DFT results

- Mg6CuAu5 in Cmmm: DFT (r2SCAN) density of states at the Fermi level 0.26 per eV per atom